First-principles data

When HfTiWC₂ [R3m] is calculated with DFT-r2SCAN, the density is 11.52 g/cm³, the mean distance to the nearest neighbour is 2.172 Å, the lattice constant a is 3.121 Å, the lattice constant c is 22.25 Å and the mean distance from the Ti site to its 6 nearest neighbours is 2.202 Å.